DFT results

Compound; Symmetry; System; Functional; Result
orthorhombic HfZrMoTiO8; P222; -0.8% uniaxial strain parallel to [010]; r2SCAN+D3(BJ); net moment 0.17 μB per atom
orthorhombic AgAu3In4O8; Imm2; -; mBJ; mean electron mass 0.47 electron masses
tetragonal Cs2AuH5; I4mm; -; GGA-PBEsol; hole mass (harmonic mean over directions) 1.230 m_e
tetragonal CsSrBi; P4/nmm; pressure: 2 GPa; mBJ; median energy of the optical transitions 3.869 eV
CaIn2Pb; P4/mmm; -; HSE06 hybrid DFT; energy of formation -0.35 eV per atom
monoclinic YNaPb2S4; P2/m; -; GGA-PBEsol; hole mass (harmonic mean over directions) 0.380 m_e
cubic CoNi7; Fm-3m; -; SevenNet-0 (machine-learned potential); volume 10.8 Å³ per atom
SrAuIn; Pnma; -; GGA-PBEsol; "density of states within about 0.4 eV of the Fermi level 0.496 states/eV per atom; shear modulus (Hill average) 20.92 GPa; Young's modulus (Hill average) 55.90 GPa; Poisson's ratio (Hill average) 0.336; longitudinal speed of sound in a polycrystal 3.125 km/s; transverse speed of sound in a polycrystal 1.554 km/s"